Simulation summary

DFT (PBEsol) run on tetragonal MgSc2Pd3 (P4/mmm), +3.6% uniaxial deformation along [110], cell otherwise fixed finished: strain energy Es = 12.20 meV atom⁻¹, uniaxial stress (tension positive) = 6.108 GPa
MS2 run on rhombohedral SnSi7 (R3), +4.5% (0001) biaxial strain, out-of-plane dimension fixed finished: strain energy Es = 46.68 meV atom⁻¹, average of the two in-plane principal stresses (tension taken as positive) = 7.658 GPa
DFT (r2SCAN) run on trigonal CaZn7O8 (P3m1), (10-10) plane strained biaxially by +1.5% finished: strain energy Es = 2.740 meV atom⁻¹, average of the two in-plane principal stresses (tension taken as positive) = 2.377 GPa
PET-OMAD-S (machine-learned potential) run on tetragonal BaSb2O6 (P4/mmm), (001) plane strained biaxially by -1% finished: strain energy Es = 2.828 meV atom⁻¹, average of the two in-plane principal stresses (tension taken as positive) = -3.256 GPa
TM run on hexagonal GeC (P-6m2), -3% (0001) biaxial strain, out-of-plane dimension fixed finished: strain energy Es = 36.07 meV atom⁻¹, average of the two in-plane principal stresses (tension taken as positive) = -16.60 GPa
r²SCAN+rVV10 run on orthorhombic Sc6AlN7 (Immm), (001) plane strained biaxially by +1.6% finished: strain energy Es = 8.706 meV atom⁻¹, average of the two in-plane principal stresses (tension taken as positive) = 7.798 GPa
r²SCAN+rVV10 run on orthorhombic Si2CN4 (Aea2), +2.4% uniaxial deformation along [100], cell otherwise fixed finished: strain energy Es = 3.936 meV atom⁻¹, uniaxial stress (tension positive) = 4.145 GPa
r²SCAN+rVV10 run on trigonal CsPbInCl6 (P312), -0.8% axial strain in the [11-20] direction finished: strain energy Es = 0.023 meV atom⁻¹, uniaxial stress (tension positive) = -0.028 GPa
DFT (PBEsol) run on Li2MgGeTe4 (I-4), +1% biaxial strain in the (001) plane finished: strain energy Es = 0.393 meV atom⁻¹, average of the two in-plane principal stresses (tension taken as positive) = 0.201 GPa
r²SCAN+rVV10 run on tetragonal B2NAs (P-4m2), +1.6% uniaxial deformation along [001], cell otherwise fixed finished: strain energy Es = 3.350 meV atom⁻¹, uniaxial stress (tension positive) = 7.289 GPa
SCAN+rVV10 run on monoclinic Cs2SiS3 (C2/m), -0.75% axial strain in the [010] direction finished: strain energy Es = 0.259 meV atom⁻¹, uniaxial stress (tension positive) = -0.290 GPa
DFT (r2SCAN) run on α-quartz GeO2 (P3_121), (0001) plane strained biaxially by -3% finished: strain energy Es = 6.032 meV atom⁻¹, average of the two in-plane principal stresses (tension taken as positive) = -2.481 GPa
r²SCAN+rVV10 run on CdI2-type SiS2 (P-3m1), [11-20]–[0001] shear strain: +1.2% finished: strain energy Es = 0.083 meV atom⁻¹, shearing stress = 0.117 GPa
PET-MAD-S 1.6 (machine-learned potential) run on chalcopyrite BeGeN2, +1.6% (100) biaxial strain, out-of-plane dimension fixed finished: strain energy Es = 6.786 meV atom⁻¹, average of the two in-plane principal stresses (tension taken as positive) = 7.140 GPa
r²SCAN+D3(BJ)-ATM+SOC run on Li3Ti3Ir3SnSi2 (Imm2), +2.25% biaxial strain in the (100) plane finished: strain energy Es = 14.77 meV atom⁻¹, average of the two in-plane principal stresses (tension taken as positive) = 7.273 GPa
PET-OMat-S (machine-learned potential) run on ZrIrZnIn (F-43m), -1% uniaxial strain along [110] finished: strain energy Es = 0.127 meV atom⁻¹, uniaxial stress (tension positive) = -0.297 GPa